{"formula": "Gd2(C2O4)(HPO3)2·4H2O", "sg": "P-1", "xc": "r²SCAN", "net moment [μB/atom]": 0.0}
{"formula": "GaGeMoO6", "sg": "P42nm", "xc": "r2SCAN+U", "net moment [μB/atom]": 0.0}